Computed values

| crystal | symmetry | method | result |
|---|---|---|---|
| monoclinic FeAsSe | P21, no. 4 | r²SCAN | bulk over shear modulus 1.21; longitudinal sound speed 6.18 km/s; transverse sound speed 3.88 km/s; mean sound speed 4.27 km/s; Debye temperature 507 K; minimum lattice thermal conductivity 1.2 W/(m K) |
| monoclinic K3CeCd2O6 | C2/m, no. 12 | r²SCAN shifted to the HSE06 gap | refractive index at long wavelengths 3.07; electronic permittivity 9.42; birefringence at long wavelengths 2.229; birefringence at 589 nm 1.457; onset of direct absorption at 1 per μm 0.71 eV; calculated onset above band gap 0.00 eV |
| cubic Y12Pd6Al | Im-3, no. 204 | r²SCAN | wavelength (dip in reflectance) 510 nm; reflectance (dip in reflectance) 50 % |
| orthorhombic SrAgGa3 | Cmcm, no. 63 | r²SCAN | electrons per atom (filled shells, Ag 4d) 9.7; band centre from the Fermi level (filled shells, Ag 4d) -5.42 eV; electrons per atom (filled shells, Ga 4s) 1.2; band centre from the Fermi level (filled shells, Ga 4s) -6.25 eV; electrons per atom (filled shells, Ga 4p) 2.4; band centre from the Fermi level (filled shells, Ga 4p) -3.08 eV |
| monoclinic C18H8S6 | P21/c, no. 14 | r²SCAN+rVV10 shifted to the HSE06 gap | refractive index at 589 nm (at 24° from a) 2.38; refractive index at 589 nm (along b) 3.81; refractive index at 589 nm (at 32° from c) 4.00 |
| orthorhombic TaV6Mo5 | Cmmm, no. 65 | r²SCAN | volume 14 Å³ per atom |
| C4H10N4Na2O7 | P-1 | r²SCAN+rVV10 | electron mass within layers 8.4 m_e; electron density of states mass 11 m_e; effective density of conduction states at 300 K 8.8e+20 per cm³; distance to the next conduction band 0.00 eV; hole mass 26 m_e; hole mass within layers 18 m_e |
| monoclinic C9H9N3O5 | P21, no. 4 | r²SCAN+rVV10 | distance to the next valence band 0.00 eV |
| hexagonal Mg2Ni3Ir | P63/mmc, no. 194 | r²SCAN | permittivity at 633 nm (ε1) -5.7; permittivity at 633 nm (ε2) 24 |
| orthorhombic CeZr2MoO8 | Cmmm, no. 65 | r²SCAN+U | energy above hull 120 meV/atom; density 5.72 g/cm³ |
| tetragonal Sr3Mn2O6 | I4/mmm, no. 139 | r²SCAN+U | mean Bader charge (Sr) 1.58 e; mean Bader charge (Mn) 1.72 e; mean Bader charge (O) -1.36 e |
| monoclinic ErCu(TeO3)2Cl | P21/c, no. 14 | r²SCAN | electron mass (at 3° from a) 36 m_e |
| hexagonal TiNb3Se6 | P6322, no. 182 | HSE06 | calculated band gap 0.2 eV |
| orthorhombic Mg14NiCoO16 | Pmmm, no. 47 | r²SCAN+U | largest spin moment within a sphere 2.57 μB |
| orthorhombic RbLiThS3 | Cmcm, no. 63 | r²SCAN+rVV10 | field gradient Vzz (Rb) 1.35 ×10²¹ V/m²; field gradient's asymmetry (Rb) 0.07; quadrupole coupling size (Rb) 4.37 MHz; highest NQR line (Rb) 2.19 MHz; field gradient Vzz (Li) -0.058 ×10²¹ V/m²; field gradient's asymmetry (Li) 0.87 |
| triclinic Hf2ON2 | P1, no. 1 | r²SCAN | elastic constant (C11) 383 GPa; elastic constant (C12) 154 GPa; elastic constant (C13) 152 GPa; elastic constant (C22) 372 GPa; elastic constant (C23) 149 GPa; elastic constant (C33) 369 GPa |
| Hf3V8Mo | R3m | r²SCAN | plasma frequency 2.47 eV; rms Fermi velocity 1.66 ×10⁵ m/s; resistivity times mean free path 16.0 ×10⁻¹⁶ Ω m²; lowest plasma frequency 2.21 eV; highest plasma frequency 2.60 eV; resistivity times mean free path along best axis 15.0 ×10⁻¹⁶ Ω m² |
| Sr2O(CN2) | R-3m | r²SCAN | shear modulus 17.7 GPa; Young's modulus 49.3 GPa; Poisson ratio 0.39; density 3.79 g/cm³; hydrostatic bulk modulus 73.4 GPa; universal anisotropy index 4.7 |
| hexagonal V3MoS6 | P6322, no. 182 | r²SCAN | nearest neighbours (V–S) 2.36 Å; nearest neighbours (Mo–S) 2.42 Å |
| orthorhombic Sr2CaCu4O8 | Cmmm, no. 65 | r²SCAN | reflectance (450 nm) 31 %; reflectance (550 nm) 26 %; reflectance (633 nm) 35 %; reflectance (650 nm) 37 % |
| orthorhombic Sr2CdUS5 | Cmc21, no. 36 | r²SCAN+rVV10 | magnetic moment 0.2 μB per atom |
| tetragonal Pt2Cu3Au | P4/mmm, no. 123 | r²SCAN | mean Bader basin volume (Pt) 17.1 Å³; mean Bader basin volume (Cu) 10.3 Å³; mean Bader basin volume (Au) 17.6 Å³ |
| orthorhombic CuInZrSeS2 | Cmcm, no. 63 | r²SCAN | electrons per atom (filled shells, Cu 3d) 9.6; band centre from the valence band top (filled shells, Cu 3d) -2.64 eV; electrons per atom (filled shells, In 5s) 1.8; band centre from the valence band top (filled shells, In 5s) -3.34 eV; electrons per atom (filled shells, In 5p) 0.9; electrons per atom (filled shells, Zr 4d) 2.7 |
| monoclinic BaWF6 | C2/m, no. 12 | r²SCAN+U | density 5.98 g/cm³ |
| rhombohedral LaRh12B6 | R-3m, no. 166 | r²SCAN | states at the Fermi level per eV per atom of its element (La 5d) 0.33; states at the Fermi level per eV per atom of its element (La 4f) 0.075; states at the Fermi level per eV per atom of its element (Rh 4d) 0.97; states at the Fermi level per eV per atom of its element (B 2p) 0.14 |
| triclinic CsPb2MoF8 | P-1, no. 2 | r²SCAN+U | volume 18 Å³ per atom |
| orthorhombic WCrB2 | Amm2, no. 38 | r²SCAN | volume 10 Å³ per atom |
| monoclinic MgFeCl5 | C2/c, no. 15 | r²SCAN+U+rVV10 | electron mass (at 10° from the normal to the bc plane) 25 m_e |
| NaY(CN2)2 | Pbcn | r²SCAN | electron mass (along a) 0.91 m_e; electron mass (along c) 2.9 m_e; electron mass (along b) 3.1 m_e |
| cubic strontium hexafluorozirconate | Fm-3m, no. 225 | r²SCAN | formation energy -4.1 eV per atom |
| cubic NpFe | Fd-3m, no. 227 | r²SCAN | electrons per atom (filled shells, Np 6d) 3.0; band centre from the Fermi level (filled shells, Np 6d) -2.76 eV; electrons per atom (filled shells, Np 5f) 4.2; band centre from the Fermi level (filled shells, Np 5f) -1.30 eV; electrons per atom (filled shells, Fe 3d) 6.6; band centre from the Fermi level (filled shells, Fe 3d) -2.62 eV |
| monoclinic Tl3Y2AcSe6 | C2/m, no. 12 | r²SCAN+rVV10 | formation energy -1.6 eV per atom |